r2SCAN+rVV10 predicts that BaY2Te4 in No. 62 (T = 600 K) has a median speed (heat carriers along the worst direction) of 1.2 km/s and a median lifetime (heat carriers along the worst direction) of 7.3 ps.

DFT-r2SCAN gives Cu2HgSiTe2S2 in C2 (remark: without LO-TO splitting) a highest zone-center phonon frequency of 467 cm-1.

r2SCAN+U predicts that ZnCoTi(PO4)3 in No. 161 has an isochoric specific heat at 298 K of 0.648 J/(g K).

DFT-r2SCAN gives In3Se4 in No. 166 a resistivity rise at 300 K of 0.34 % per K, a resistivity at 77 K of 23 μΩ cm, a resistivity of 8nm wire along best of three axes at 300 K of 94 μΩ cm, a current weighted mean free path at 300 K of 5.1 nm, a Drude lifetime at 300 K of 4.5 fs and an electronic thermal conductivity by Wiedemann Franz at 300 K of 7.4 W/(m K).